r2SCAN+U+rVV10 and HSE06 gives Mn2ZrF8·6H2O (C2/c) a frequency of the most intense IR-active phonon of 3312 1/cm, an intensity of the strongest infrared line of 4409 km/mol, an infrared intensity sum of 24487 km/mol and a highest LO frequency of the IR-active modes of 3508 1/cm. r2SCAN meta-GGA predicts that BaMg3GeN4 (Cm) has a frequency of the most intense IR-active phonon of 392 1/cm, an intensity of the strongest infrared line of 1332 km/mol, an infrared intensity sum of 8504 km/mol and a highest LO frequency of the IR-active modes of 769 1/cm.